orthorhombic Sc3SiS2 (Immm) was studied in WC, where its density of states N(E) averaged over approximately EF ± 0.4 eV equals 0.333 states/eV per atom.

Within r²SCAN, tetragonal Ta8VCrC8 (P4/m) is found to have a density of states N(E) averaged over approximately EF ± 0.4 eV of 0.332 states/eV per atom, a near-EF spin polarization of -8.81 % and a largest on-site spin moment of 2.707 μ_B.

Ir substituting for Co in TiCo4Pt (F-43m) (1 in 16) was studied in LDA, where its density of states N(E) averaged over approximately EF ± 0.4 eV equals 1.441 states/eV per atom, its near-EF spin polarization equals -53.74 %, its net spin magnetic moment per cell equals 19.94 μ_B and its largest on-site spin moment equals 1.373 μ_B.

Within r²SCAN, a neutral tin antisite on the copper site (SnCu) in trigonal AuCuIn2Sn4 (P3m1) (32-atom supercell) is found to have a density of states N(E) averaged over approximately EF ± 0.4 eV of 0.394 states/eV per atom.

Within PBEsol, a neutral Sn-on-Zn antisite (4-fold site) in Ba2AgZn3Sn4 (P-4m2) (30-atom cell) is found to have a density of states N(E) averaged over approximately EF ± 0.4 eV of 0.321 states/eV per atom.

Within HISS, tetragonal Zr5Cu3 (P4/mmm) is found to have a density of states N(E) averaged over approximately EF ± 0.4 eV of 0.655 states/eV per atom.

Within optB86b-vdW, monoclinic TiSn3SAsSe6 (Cm) (far configuration) is found to have a density of states N(E) averaged over approximately EF ± 0.4 eV of 0.358 states/eV per atom.

Within HISS, substitutional scandium on the palladium site (ScPd) (site 2 of 2) in D022 Pd3In (substituted fraction x = 1/24) is found to have a density of states N(E) averaged over approximately EF ± 0.4 eV of 0.258 states/eV per atom.

Within r²SCAN, a neutral silver-site vacancy (VAg) (4-fold site) in tetragonal Ba2Ag3In4Ga (P-4m2) (30-atom supercell) is found to have a density of states N(E) averaged over approximately EF ± 0.4 eV of 0.513 states/eV per atom.

Within PBEsol, neutral interstitial argon (Ar_i) in tetragonal ZrRh5Si (P4/mmm) (28-atom supercell) is found to have a density of states N(E) averaged over approximately EF ± 0.4 eV of 0.732 states/eV per atom.

A neutral carbon-site vacancy (v_C) (next to 4 Ti and 2 V) in tetragonal TiVC (I-4m2) (30-atom supercell) was studied in r²SCAN (remark: doubtful: the average over energy may be far from the value at the Fermi level itself, and can even change the other way), where its density of states N(E) averaged over approximately EF ± 0.4 eV equals 0.692 states/eV per atom.

A neutral Ge-on-Au antisite in CaAuZn2Ge (I4mm) (25-atom cell) was studied in optB86b-vdW, where its density of states N(E) averaged over approximately EF ± 0.4 eV equals 0.313 states/eV per atom.

Substitutional molybdenum on the titanium site (MoTi) in tetragonal TiTaSn4 (I4/mcm) (substituted fraction x = 1/4) was studied in r²SCAN, where its density of states N(E) averaged over approximately EF ± 0.4 eV equals 0.578 states/eV per atom.

Within HSE06, Bi substituting for Te (site 1 of 3) in Ta2Mo2Se5Te3 (P3m1) (1 in 9) is found to have a density of states N(E) averaged over approximately EF ± 0.4 eV of 0.238 states/eV per atom, a near-EF spin polarization of 2.72 %, a net spin magnetic moment per cell of 2.967 μ_B and a largest on-site spin moment of 0.459 μ_B.

A substitutional zinc dopant (ZnAl) in hcp Al (P63/mmc) (substituted fraction x = 1/48) was studied in PBEsol, where its density of states N(E) averaged over approximately EF ± 0.4 eV equals 0.433 states/eV per atom.

Au substituting for Pd in NbPdSi (Pnma) (1 in 8) was studied in r²SCAN, where its density of states N(E) averaged over approximately EF ± 0.4 eV equals 0.516 states/eV per atom.